With transition-state theory with Eckart tunneling on ωB97M-V//ωB97X-D3(BJ), we obtain for the gas-phase ligand-exchange reaction SiH2ClCH2CH3 + Zn(C2H5)2 → SiH2(CH2CH3)2 + Zn(C2H5)Cl (remark: not checked against measurements) a log10 of the reaction probability per collision (100 °C, high-pressure limit) of -19.8, a log10 of the reaction probability per collision (200 °C, high-pressure limit) of -17.0, a log10 of the reaction probability per collision (300 °C, high-pressure limit) of -15.2 and a log10 of the reaction probability per collision (400 °C, high-pressure limit) of -13.9.